{"compound": "bare Cu(111)", "system": "reaction Hf(NMe2)4 → C8H23HfN4* + H* (by C-H scission; Hf(NMe2)4 = tetrakis(dimethylamido)hafnium) at a full inhibitor layer of methanesulfonic acid (bound by MeSO3H → CH3SO3* + ½ H2; 5.4 per nm²), less one molecule per cell,, 1.48 nm² cell, gas at 10 Pa", "method": "transition-state theory on rev-vdW-DF2//r2SCAN+rVV10", "remark": "not checked against measurements; an unconfirmed saddle; the inhibitors move aside, over an unknown barrier; the reference layer relaxed to a lower form; with estimated vibrations", "Arrhenius activation energy of the reaction from the adsorbed state (250 °C) [eV]": 0.43, "log10 of the rate constant of the reaction from the adsorbed state in s⁻¹ (250 °C)": 9.0, "log10 of the reverse rate constant in s⁻¹ (250 °C)": 4.0, "log10 of the reaction probability per collision (250 °C)": -3.9}
{"compound": "an adlayer of CoCp on Co(0001)", "system": "0.85 nm² cell", "method": "rev-vdW-DF2", "remark": "lies above a mixture of thinner and denser layers in rev-vdW-DF2", "work function (2.4 per nm²) [eV]": 3.97, "mean Bader charge per adsorbate (2.4 per nm²) [e]": -0.22}
{"compound": "gaseous 2,2,2-trifluoroethanol (CF3CH2OH)", "system": "O atom (bonded to H and C), molecule in vacuo", "method": "r2SCAN on r2SCAN+rVV10 geometries", "Bader charge of O (ground state) [e]": -1.18, "Bader charge of O (with the core hole, counting its charge) [e]": -0.73}
{"compound": "amorphous HfO2 surface with an OH density of 6.7 nm⁻²", "system": "bis(ethylcyclopentadienyl)ruthenium adsorbed on a full inhibitor layer of bis(dimethylamino)dimethylsilane (bound by SiMe2(NMe2)2 + H* → SiC4H12N* + C2H7N; 1.7 per nm²), 1.19 nm² surface unit cell", "method": "optB88-vdW//r2SCAN+rVV10", "remark": "not checked against measurements; one patch of a glass that a learned potential made", "molecular adsorption energy (negative if bound) [eV]": -1.01}